First-principles data

GGA-PBEsol run on Al6NP5 (P31m, No. 157), under biaxial strain of +1.2% in the (0001) plane finished: V/N = 18.6 Å³ per atom